Computed values

formula	system	theory	remark	e33 [C/m2]	e31 [C/m2]	e15 [C/m2]	effective piezoelectric stress coefficient e31,f of a clamped film [C/m2]
wurtzite GaN with Zn on 25% of the cation sites and Zr on 25% of the cation sites	stress-free, one quasi-random Ga24Zn12Zr12N48 cell, single domain	hybrid DFT (HSE06)	not checked against measurements	2.63	-0.52	-0.24	-2.01
wurtzite AlN with 8.33% Sc on the cation sublattice	(0001) film at 0% biaxial strain, one quasi-random Al44Sc4N48 cell, single domain	DFT (PBEsol)	not checked against measurements	1.83	-0.68	-0.32	-1.38